First-principles data

With MACE-MPA-0+D3(BJ) (machine-learned potential), we obtain for In<sub>3</sub>Al<sub>3</sub>AsSb<sub>5</sub> in Pmm2 (-1% equibiaxial strain in (001)) an elastic strain energy of 1.083 meV atom⁻¹ and an average of the two in-plane principal stresses (tension taken as positive) of -0.573 GPa.